compound & system & method & remark & shortest bond from adsorbate O to surface Ti [Å] \\
\hline
acetone adsorbed on TiN(111), with a full layer of O in the places of the next N & intact molecule, surface coverage 1.08 nm^-2 & vdW-DF2 & an idealized termination; a bond of the surface opens & 2.00 \\